DFT results

Q: What does r2SCAN give for the (10-10) surface of Ca2Mg3Zn (P63/mmc) (15.9 Å film)?
A: The surface energy γ is 0.73 J m⁻².

Q: What does HSE06 give for the La₃Ag₄Sn₂Ge₂ (110) surface (#12) (film 12.9 angstroms in thickness) (remark: doubtful: it includes the strain energy of another functional's geometry)?
A: The surface energy γ is 1.07 J m⁻².

Q: What does r2SCAN give for the (101) surface of Ru4RhAl5 (P4/m) (10.8 Å film)?
A: The surface energy γ is 2.79 J m⁻².

Task: estimate the optB88-vdW result for the (001) surface of eta-AuSn4 (Ccce) (13.0 Å film) (remark: doubtful: it includes the strain energy of another functional's geometry).
Answer: surface energy γ 0.54 J m⁻²